According to DFT-PBEsol, MgLa$_{2}$FeSe$_{6}$ [No. 148] has a density of 6.143 g cm⁻³, an average distance from each atom to its closest neighbor of 2.540 angstrom, an a of 7.265 angstrom, a cell parameter along the c axis of 14.76 angstrom and an avg. NN distance at the Se site (2 neighbors) of 2.524 angstrom. According to PET-MAD-S 1.6 (machine-learned potential), GeSn$_{6}$C [No. 38] (remark: without LO-TO splitting) has a highest-frequency Γ mode without LO–TO splitting of 497 cm-1.